Computed values

At the DFT (r2SCAN) level, orthorhombic RbLiHfS3 (rubidium lithium hafnium sulfide) (Cmcm) (at T = 300 K) shows a frequency at 50% cumulative lattice thermal conductivity of 45 cm-1 and a frequency at 90% cumulative lattice thermal conductivity of 166 cm-1. According to r2SCAN + spin-orbit coupling, conduction electrons in monoclinic BiN2F3 (P2_1/m) has a Seebeck coefficient at 300 K and a carrier concentration of 1e+18 cm⁻³ of -685 μV/K, a Seebeck coefficient at 300 K and a carrier concentration of 1e+19 cm⁻³ of -487 μV/K, a Seebeck coefficient at 300 K and a carrier concentration of 1e+20 cm⁻³ of -291 μV/K and a Seebeck coefficient at 300 K and a carrier concentration of 1e+21 cm⁻³ of -109 μV/K.